[PBEsol on r2SCAN+rVV10 geometries] free-standing (001) slab of monoclinic (P21/c) HfO₂ with 6 cation layers, 2×1 cell, bare, doped with 1 Al for Hf and 1 interstitial H per 53 Å² cell, dopants in the second cation layer (remark: not checked against measurements): Al doping energy ΔE with uptake of corundum Al2O3 and H₂O and release of m-HfO₂ = 0.494 eV per Al, Δ(E_vac,near − E_vac,far) on doping (faces near to and far from the dopants) = -0.25 eV